Computed values

Zr2CrB2 [P4/mbm], +3% biaxial strain in the (001) plane / DFT (PBEsol) (remark: not the ground state) / D(E) averaged from about 0.2 eV below to about 0.2 eV above E_F: 0.689 states/eV per atom / degree of spin polarisation around E_F: -47.86 % / highest spin moment of any atom: 1.096 Bohr magnetons
hexagonal GaMo₂ [#194] / r2SCAN meta-GGA / D(E) averaged from about 0.2 eV below to about 0.2 eV above E_F: 0.755 states/eV per atom
marcasite-type cobalt diarsenide, +1% [100] uniaxial strain / DFT (PBE) / D(E) averaged from about 0.2 eV below to about 0.2 eV above E_F: 0.343 states/eV per atom / energy relative to the unstrained structure: 0.811 meV atom⁻¹ / stress along the uniaxial loading direction (positive for tension): 1.729 GPa
hexagonal Hf₂S (dihafnium sulfide) [#194], biaxial ε_∥ = -0.8%, (0001) plane / DFT (PBEsol) / D(E) averaged from about 0.2 eV below to about 0.2 eV above E_F: 0.421 states/eV per atom / energy relative to the unstrained structure: 1.980 meV atom⁻¹ / average in-plane stress (tensile positive): -1.936 GPa
NiAs-type nickel bismuthide / DFT (PBE) / D(E) averaged from about 0.2 eV below to about 0.2 eV above E_F: 0.655 states/eV per atom / mean Fermi velocity ⟨v_F⟩: 5.867 10⁵ m/s
orthorhombic CdMgS₄Sn₂ [#65] / r2SCAN meta-GGA / D(E) averaged from about 0.2 eV below to about 0.2 eV above E_F: 0.119 states/eV per atom
orthorhombic Al₆Ir₂Pt [#47], biaxial ε_∥ = +1%, (001) plane / r2SCAN meta-GGA / D(E) averaged from about 0.2 eV below to about 0.2 eV above E_F: 0.381 states/eV per atom
trigonal Hf₂MoN₄Zr [#156], +2.4% strain along [112̄0], no Poisson relaxation / DFT (PBEsol) / D(E) averaged from about 0.2 eV below to about 0.2 eV above E_F: 0.388 states/eV per atom / energy relative to the unstrained structure: 8.167 meV atom⁻¹ / stress along the uniaxial loading direction (positive for tension): 9.967 GPa
Sn2C3 [R-3m] / rVV10 / D(E) averaged from about 0.2 eV below to about 0.2 eV above E_F: 0.248 states/eV per atom
Ba2NbSnO6 [P4/mmm], +1.5% biaxial strain in the (001) plane / DFT-LDA / D(E) averaged from about 0.2 eV below to about 0.2 eV above E_F: 0.108 states/eV per atom
cubic AgW [#221] / DFT (PBE) / D(E) averaged from about 0.2 eV below to about 0.2 eV above E_F: 1.300 states/eV per atom / mean Fermi velocity ⟨v_F⟩: 3.638 10⁵ m/s
trigonal CNNbV [#156], biaxial ε_∥ = +1.5%, (112̄0) plane / DFT (PBEsol) / D(E) averaged from about 0.2 eV below to about 0.2 eV above E_F: 0.515 states/eV per atom / mean Fermi velocity ⟨v_F⟩: 3.463 10⁵ m/s
rhombohedral C₂CrTi [#166], biaxial ε_∥ = +0.75%, (112̄0) plane / AM05 / D(E) averaged from about 0.2 eV below to about 0.2 eV above E_F: 0.465 states/eV per atom / mean Fermi velocity ⟨v_F⟩: 2.923 10⁵ m/s
dhcp Pd [P63/mmc] / WC+SOC / D(E) averaged from about 0.2 eV below to about 0.2 eV above E_F: 2.103 states/eV per atom
tetragonal AsIn₃Sb₂ [#139], biaxial ε_∥ = -1.5%, (001) plane / DFT-LDA (remark: doubtful: the k-mesh, or the interpolation on it, may be too coarse) / D(E) averaged from about 0.2 eV below to about 0.2 eV above E_F: 0.577 states/eV per atom
orthorhombic MoTi [#65], -0.5% [010] uniaxial strain / DFT (PBE) / D(E) averaged from about 0.2 eV below to about 0.2 eV above E_F: 1.235 states/eV per atom / mean Fermi velocity ⟨v_F⟩: 4.349 10⁵ m/s / energy relative to the unstrained structure: 0.300 meV atom⁻¹ / stress along the uniaxial loading direction (positive for tension): -0.798 GPa
In5Bi3 [R3m], on the lattice of Bi3Sb5 / PBE+D3 / D(E) averaged from about 0.2 eV below to about 0.2 eV above E_F: 0.550 states/eV per atom
orthorhombic HfNTi [#31], -1.6% [010] uniaxial strain / DFT-LDA / D(E) averaged from about 0.2 eV below to about 0.2 eV above E_F: 0.482 states/eV per atom
L12 Fe3Pd [Pm-3m], at 3 GPa, started as P4/mmm / DFT (PBE) / D(E) averaged from about 0.2 eV below to about 0.2 eV above E_F: 1.097 states/eV per atom / mean Fermi velocity ⟨v_F⟩: 2.850 10⁵ m/s / degree of spin polarisation around E_F: -75.29 % / highest spin moment of any atom: 2.699 Bohr magnetons / H − H(Pm3̄m): 0.01 meV atom⁻¹
Se₃TeTiZr, sheet / DFT (PBE) (remark: doubtful) / D(E) averaged from about 0.2 eV below to about 0.2 eV above E_F: 0.248 states/eV per atom
hexagonal CuSiZn [#189] / DFT (PBE) / D(E) averaged from about 0.2 eV below to about 0.2 eV above E_F: 0.396 states/eV per atom
monoclinic Ag₂PbS₄Sn [#12], -0.8% [100] uniaxial strain / DFT (PBEsol) / D(E) averaged from about 0.2 eV below to about 0.2 eV above E_F: 0.216 states/eV per atom / energy relative to the unstrained structure: 0.262 meV atom⁻¹ / stress along the uniaxial loading direction (positive for tension): -0.479 GPa
tetragonal Co₂NiSi₆ [#139], biaxial ε_∥ = +1.2%, (001) plane / DFT (PBEsol) / D(E) averaged from about 0.2 eV below to about 0.2 eV above E_F: 0.240 states/eV per atom / energy relative to the unstrained structure: 2.711 meV atom⁻¹ / average in-plane stress (tensile positive): 2.682 GPa
HfSnTe₄, sheet / revPBE (remark: doubtful) / D(E) averaged from about 0.2 eV below to about 0.2 eV above E_F: 0.277 states/eV per atom